Simulation summary

Task: estimate the LDA result for Mg and Ti co-doped wurtzite GaN (25% and 25% of cation sites, respectively) (stress-free, one quasi-random Ga24Mg12Ti12N48 cell, single domain) (remark: not checked against measurements).
Answer: piezoelectric constant e33 1.45 C/m², piezoelectric constant e31 -0.48 C/m², piezoelectric constant e15 -0.24 C/m² and piezoelectric constant e31,f of a clamped film -1.20 C/m²

Task: estimate the ωB97M-V//ωB97X-D3(BJ) result for the gas-phase ion-pair dissociation e⁻ + SiHF → SiF⁺ + H⁻ + e⁻ (remark: not checked against measurements).
Answer: thermochemical threshold energy at 0 K 9.58 eV

Task: estimate the r2SCAN+rVV10 result for the ligand transfer O* + SF4 → O-SF3* + F*, which hands F to a top Mg atom (originally bonded to 5 O) on bare MgO(100) (1.41 nm² cell) (remark: not checked against measurements).
Answer: activation barrier (from the adsorbed state) 0.59 eV, transition-state energy (relative to the separated reactants) -0.86 eV and reverse barrier 0.09 eV

Q: What does r2SCAN on r2SCAN+rVV10 geometries give for reacted BCl3 (split into BCl2HO (with OH from the slab, with no bond to the surface) and Cl (on Si)) on OH/H-terminated Si(100)-(2×1) (one of each per dimer, all OH on the same side of the dimer row) (coverage 0.85 per nm²) (remark: other products may be lower)?
A: The shift of the vacuum level by the adsorbate (relative to the adsorbate-free surface) is 0.74 eV.

Task: estimate the r2SCAN on r2SCAN+rVV10 geometries result for a surface Ru atom (bonded to 6 Al and 4 Ru, and to P of the adsorbate; 0.1 Å above the adsorbate-free surface's top heavy atom) beside intact adsorbed PH3 on bare RuAl(110) (coverage 1.00 per nm²) (remark: at best metastable, as a reacted form is lower).
Answer: Bader charge of Ru (ground state) -1.74 e and Bader charge of Ru (with the core hole, counting its charge) -1.63 e

Q: What does GGA-PBEsol give for the band of the bend of OH bonded to Si (mixed with the motion of the slab's own bonds; the 2nd highest in wavenumber of 3 such; one mode per cell) at the reacting site before the step Hf-O-H* + ZrCl4 → Hf-O-ZrCl3* + HCl (earlier: HfCl4 binds at O-H and loses Cl as HCl, then H2O replaces the grafted group's Cl with OH, releasing HCl (three times)) on (101) surface of α-cristobalite SiO2 with 4.9 Q³ silanols/nm² (1.6 nm² cell) (remark: such values missed their lab check in r2SCAN+rVV10)?
A: The harmonic wavenumber is 991 cm-1.

Q: What does RPBE + dilute-defect thermodynamics give for yttrium monosilicide (YSi) (space group Cmcm) (0.2 at.% excess Y) (remark: the same calculation in r2SCAN missed its lab check on diffusion in compounds; a lower path may exist)?
A: The effective activation energy at 300 °C of diffusion by the Si vacancy, formation plus migration (along a) is 4.15 eV, the effective activation energy at 300 °C of diffusion by the Si antisite-vacancy pair, formation plus migration (along a) is 10.60 eV, the effective activation energy at 300 °C of diffusion by the divacancy, formation plus migration (along a) is 4.99 eV and the effective activation energy at 300 °C of diffusion by the Si interstitial, formation plus migration (along a) is 5.80 eV.

Q: What does RPBE give for pseudomorphic Pd on Nb(100) (remark: the same calculation in r2SCAN+rVV10 missed its lab check on wetting; this method wrongly makes the bulk metal magnetic)?
A: The energy per atom to add monolayer 1 from the unstrained bulk metal (negative if it wets) is -1.27 eV, the energy per atom to add monolayer 2 from the unstrained bulk metal is -0.22 eV, the energy per atom to add monolayer 3 from the unstrained bulk metal is 0.16 eV and the change in surface energy from the first monolayer, against the bulk metal is -1.84 J/m².